When the point defect Hg<sub>In</sub> (site 2 of 2) in ordered In<sub>0.75</sub>Al<sub>0.25</sub>As<sub>0.5</sub>Sb<sub>0.5</sub> (space group Amm2, no. 38) (1 out of 12) is calculated with DFT-PBEsol, the theoretical gap between the highest occupied and lowest unoccupied levels is 0.000 eV.